Simulation summary

rhombohedral BaCa3Ni6Cu2 (space group R3m) / r²SCAN / DOS within ~0.4 eV of E_F: 0.626 states/eV per atom
tetragonal Mg2Pt9Ir (space group P4/mmm) / HSE / DOS within ~0.4 eV of E_F: 0.518 states/eV per atom / spin polarisation in the vicinity of the Fermi level: -3.96 %
rhombohedral TaNbMo12 (space group R-3), -0.75% isotropic strain within the (0001) plane / GGA-PBEsol / DOS within ~0.4 eV of E_F: 0.564 states/eV per atom / E_strained − E_unstrained: 2.255 meV/atom / mean in-plane stress (negative in compression): -3.152 GPa
NbVPt14 (space group P-1) / GGA-PBEsol / DOS within ~0.4 eV of E_F: 0.914 states/eV per atom
triclinic W6Mo3Cr3C7N5 (space group P1), +0.5% isotropic strain within the (001) plane / r²SCAN / DOS within ~0.4 eV of E_F: 0.329 states/eV per atom / E_strained − E_unstrained: 1.143 meV/atom / mean in-plane stress (negative in compression): 3.732 GPa
hexagonal Hf7P3 (space group P63mc) / DFT-LDA / DOS within ~0.4 eV of E_F: 0.830 states/eV per atom
orthorhombic TaCu6Al5 (space group Cmmm) / r²SCAN / DOS within ~0.4 eV of E_F: 0.365 states/eV per atom
Mn4P3 (space group C2/m), on the lattice of Mn4As3 / HISS / DOS within ~0.4 eV of E_F: 0.332 states/eV per atom / spin polarisation in the vicinity of the Fermi level: -5.70 % / largest atomic spin magnetic moment: 4.008 μ_B